## Zr6TiY (No. 187)
MACE-MPA-0 (machine-learned potential) results
elastic constant C44: 35.00 GPa
Poisson's ratio (Hill average): 0.316
longitudinal speed of sound in a polycrystal: 4.610 km/s
transverse speed of sound in a polycrystal: 2.392 km/s
elastic Debye temperature: 278.9 K

## Pt2Li (No. 227)
LDA results
remark: doubtful
density of states within about 0.2 eV of the Fermi level: 0.372 states/eV per atom

## CdAlBSnO6 (No. 146)
HSE06 results
computed band gap: 3.8 eV

## CaPbTl2Se2I2 (R3m)
r²SCAN+rVV10 results
hole mass (harmonic mean over directions): 0.360 m_e

## MnPb4Se4Te (No. 82)
PBEsol results
remark: doubtful: the gap is so narrow that the bands may be inverted
mean electron effective mass: 0.25 electron masses

## Cr2GdGe2 (No. 139), in the NpCr2Ge2 lattice
PBEsol+DMFT results
remark: 4f levels left out
computed band gap: 0.0 eV

## WTaHf2C4 (No. 12)
LDA (VWN) results
density of states within about 0.2 eV of the Fermi level: 0.318 states/eV per atom

## Sn3Se2Te (No. 164)
rev-vdW-DF2 results
volume: 29 Å³ per atom

## NaBaSeF (No. 129)
PBEsol results
elastic Debye temperature: 249.5 K

## ScNb2Mg2 (No. 139)
PBEsol results
elastic constant C11: 154.0 GPa
elastic constant C12: 19.24 GPa
elastic constant C13: 59.00 GPa
elastic constant C33: 136.7 GPa
elastic constant C44: 48.22 GPa

## LiSrP (No. 194)
PBEsol results
computed smallest direct gap: 1.367 eV

## SnIr6Ge (No. 132)
MS1 results
density of states within about 0.4 eV of the Fermi level: 0.654 states/eV per atom